Calculated properties

Calculations on two-step thermal ALD of molybdenum on Mo(110) (bis(methylbenzene)molybdenum, then N₂H₄) (doses: 10 Pa for 2 s then 100 Pa for 10 s, with 5 s purges) with a mean-field microkinetic model on r2SCAN+rVV10//rev-vdW-DF2 (worse than guessing on published processes) (remark: this model missed its lab check; the model has no sink for the precursor's carbon, so any that stays limits growth; saturation is unsure, as dense layers rebuild the surface; no growth of Mo, with solid MoN favoured; that may be false, as this functional puts deposition too far uphill; not yet steady) yield a net Mo GPC at 200 °C of 0.00 atoms/nm².